compound; case; functional; remark; Hill bulk modulus [GPa]; Hill shear modulus [GPa]
t-phase ZrO2 (P42/nmc) with 6.25% Yb (cation-site basis) and 1.56% compensating O vacancies (O-site basis); fully relaxed, single Zr30Yb2O63 SQS; r²SCAN+rVV10; not checked against measurements; 195; 79
ZrO2:Si (12.5 cat%) in the monoclinic P21/c phase; fully relaxed, single Zr28Si4O64 SQS; r²SCAN+rVV10; "not checked against measurements; the monoclinic phase is strongly distorted; a more distorted form of the stress-free monoclinic phase is lower"; 175; 70
erbium-doped HfO2 in the polar Pca2_1 phase, Er on 18.8% of cation sites with compensating V_O on 4.69% of O sites; fully relaxed, single Hf26Er6O61 SQS; hybrid DFT (HSE06); "not checked against measurements; the polar phase is strongly distorted"; 204; 90
monoclinic (P21/c) Hf0.5Zr0.5O2 with Gd on 3.12% of the cation sites, Sc on 3.12% of the cation sites and compensating vacancies on 1.56% of the O sites; stress-free, one quasi-random Hf15Zr15GdScO63 cell; r²SCAN+rVV10; not checked against measurements; 177; 95
monoclinic (P21/c) Hf0.5Zr0.5O2 with Fe on 6.25% of the cation sites and compensating vacancies on 1.56% of the O sites; stress-free, one quasi-random Hf15Zr15Fe2O63 cell; r²SCAN+rVV10; not checked against measurements; 183; 92
ferroelectric orthorhombic phase of ZrO2 with 12.5% Ce on cation sites, the dopants in a cluster of adjacent sites; fully relaxed Zr28Ce4O64 supercell; DFT (r2SCAN); not checked against measurements; 200; 96
ZrO2:Si in the polar orthorhombic phase at 6.25% cation substitution, the dopants filling adjacent (010) cation planes in turn; fully relaxed Zr30Si2O64 supercell; r²SCAN+rVV10; not checked against measurements; 197; 90
ZrO2:(Ta,N) in the polar Pca2₁ phase, 6.25% cation-site Ta and 3.12% anion-site N; fully relaxed, single Zr30Ta2O62N2 SQS; r²SCAN+rVV10; not checked against measurements; 212; 110